Calculated properties

amorphous SiO2 with a surface OH density of 4.1 nm⁻², gain peak (mostly the antisymmetric N-C stretch of CH2 bonded to C and N) in the infrared difference spectrum (after less before, reacting groups only, field normal to the surface, 20 cm-1 line width) of the step O-H* + SiMe3(NC4H8) → O-SiMe2(NC4H8)* + CH4, 1.5 nm² supercell by r2SCAN+rVV10 (remark: such values missed their lab check in r2SCAN+rVV10; one small patch, and a learned potential made the glass; the product may have lower forms) -> harmonic wavenumber 1059 cm-1